First-principles data

With r2SCAN on r2SCAN+rVV10 geometries, we obtain for a C atom (bonded to H and 2 O) of intact adsorbed HCOOH on bare, unpassivated (110) In0.5Ga0.5As (surface concentration Γ = 0.69 nm⁻²) (remark: the alloy is an ordered stand-in) a C Bader charge (ground state) of 1.63 e.
With r2SCAN on r2SCAN+rVV10 geometries, we obtain for a surface C atom (bonded to 3 H, and to C of the adsorbate; 0.2 Å below the adsorbate-free surface's top heavy atom) beside reacted 2,2,6,6-tetramethyl-3,5-heptanedione (enol) (turned into C12H23O2 (with CH3 from the slab, on Si)) on a-SiO2 with 2.1 OSiMe3/nm² and 2.1 OH/nm² (surface concentration Γ = 0.69 nm⁻²) (remark: one small patch, and a learned potential made the glass; the surface is metastable, as it has a lower form; other products may be lower) a C Bader charge (ground state) of 0.05 e and a C Bader charge (core-hole state, incl. hole charge) of -1.10 e.
With r2SCAN on r2SCAN+rVV10 geometries, we obtain for a C atom (in C6H18N3Si; bonded to 3 H and N; C-N 1.48 Å; one of 5 alike) of reacted SiH(NMe2)3 (split into C6H18N3Si (on Pt) and H (on Pt)) on Pt(111) (clean surface) (surface concentration Γ = 0.94 nm⁻²) (remark: other products may be lower) a C Bader charge (ground state) of 0.33 e, a C Bader charge (core-hole state, incl. hole charge) of -0.80 e, a Bader electrons gained by the adsorbate upon core-hole creation (overestimates the charge transfer) of 0.54 and a range of initial-state C 1s core-level shifts among like atoms (max − min) of 0.18 eV.
With r2SCAN on r2SCAN+rVV10 geometries, we obtain for a C atom (in CO; bonded to O, and to Co of the surface; one of 2 alike) of the adsorbed product of the step Co(C5H5)(CO)* → Co(C5H5)* + CO* (earlier: CoCp(CO)2 dissociates at its bond to CO) on Co(0001) (clean surface) (surface concentration Γ = 1.19 nm⁻²) (remark: the product may have lower forms) a C Bader charge (ground state) of 0.86 e, a C Bader charge (core-hole state, incl. hole charge) of 0.17 e, a C local magnetic moment (spin part, ground state) of -0.03 μ_B, a local spin magnetic moment on C in the core-hole state of -0.13 μ_B and a Bader electrons gained by the adsorbate upon core-hole creation (overestimates the charge transfer) of 1.11.
With r2SCAN on r2SCAN+rVV10 geometries, we obtain for a C atom (in C9H24N3Zr; bonded to 3 H and N; one of 3 alike) of the adsorbed product of the step Zr(NEtMe)4 → Zr(NEtMe)3* + NEtMe* on bare, unpassivated (100) TiN (surface concentration Γ = 0.86 nm⁻²) (remark: the product may have lower forms) a C Bader charge (ground state) of 0.37 e and a range of initial-state C 1s core-level shifts among like atoms (max − min) of 0.41 eV.
Calculations on a C atom (bonded to H, 2 C and Co; C-C 1.40 to 1.44 Å, C-Co 2.15 Å; one of 4 alike) of intact adsorbed CoCp2 on Ir(111) (clean surface) (surface concentration Γ = 0.98 nm⁻²) with r2SCAN on r2SCAN+rVV10 geometries (remark: partly dissociated, with a bond stretched by over 18%; may be in another magnetic state) yield a C Bader charge (ground state) of -0.21 e, a C Bader charge (core-hole state, incl. hole charge) of -1.25 e, a Bader electrons gained by the adsorbate upon core-hole creation (overestimates the charge transfer) of 0.81 and a range of initial-state C 1s core-level shifts among like atoms (max − min) of 0.12 eV.
Calculations on a C atom (bonded to 3 H and C; 2.7 Å above the adsorbate-free surface's top heavy atom) of intact adsorbed GaEt3 on β-Si3N4(0001) with 6.0 OH and 6.0 NH per nm² (coverage 0.67 per nm²) with r2SCAN on r2SCAN+rVV10 geometries (remark: the surface is metastable, as it has a lower form) yield a C Bader charge (ground state) of 0.00 e, a C Bader charge (core-hole state, incl. hole charge) of -1.08 e and a Bader electrons gained by the adsorbate upon core-hole creation (overestimates the charge transfer) of 0.05.
With r2SCAN on r2SCAN+rVV10 geometries, we obtain for a C atom (bonded to 3 H and Si; one of 6 alike) of intact adsorbed SiMe3(NHSiMe3) on clean (010) face of orthorhombic NiSi (Pnma, shortest axis b) (surface concentration Γ = 0.44 nm⁻²) (remark: the thin slab distorts; the surface is metastable, as it has a lower form; at best metastable, as a reacted form is lower) a C Bader charge (ground state) of -0.78 e, a C Bader charge (core-hole state, incl. hole charge) of -1.46 e, a Bader electrons gained by the adsorbate upon core-hole creation (overestimates the charge transfer) of 0.32 and a range of initial-state C 1s core-level shifts among like atoms (max − min) of 0.16 eV.